DFT results

compound  space group  functional  result
Ca2Pt3Al9  C2/c  r²SCAN  mean Bader basin volume (Ca) 13.0 Å³; mean Bader basin volume (Pt) 38.5 Å³; mean Bader basin volume (Al) 10.6 Å³
BaSrMgPd  R3m  r²SCAN+rVV10  mean Bader basin volume (Ba) 43.9 Å³; mean Bader basin volume (Sr) 41.8 Å³; mean Bader basin volume (Mg) 16.1 Å³; mean Bader basin volume (Pd) 49.7 Å³
PuZnPN  R3̄m  r²SCAN  mean Bader basin volume (Pu) 17.9 Å³; mean Bader basin volume (Zn) 12.8 Å³; mean Bader basin volume (P) 22.1 Å³; mean Bader basin volume (N) 13.2 Å³
SrInAlF6  P312  r²SCAN  mean Bader basin volume (Sr) 18.0 Å³; mean Bader basin volume (In) 31.6 Å³; mean Bader basin volume (Al) 3.0 Å³; mean Bader basin volume (F) 16.9 Å³
ordered Hf₀.₄Zr₀.₆  C2/c  r²SCAN  mean Bader basin volume (Hf) 26.0 Å³; mean Bader basin volume (Zr) 21.1 Å³
C₂₆H₂₄Cd₂N₆O₁₄  P1̄  r²SCAN+rVV10  mean Bader basin volume (N) 10.6 Å³; mean Bader basin volume (H) 5.6 Å³; mean Bader basin volume (Cd) 15.2 Å³; mean Bader basin volume (C) 8.7 Å³; mean Bader basin volume (O) 17.0 Å³
La6BiSb3Te2  C2/m  r²SCAN+rVV10  mean Bader basin volume (La) 24.7 Å³; mean Bader basin volume (Bi) 46.3 Å³; mean Bader basin volume (Sb) 44.6 Å³; mean Bader basin volume (Te) 44.2 Å³
Ag3Al7  P-1  r²SCAN  mean Bader basin volume (Ag) 20.2 Å³; mean Bader basin volume (Al) 14.6 Å³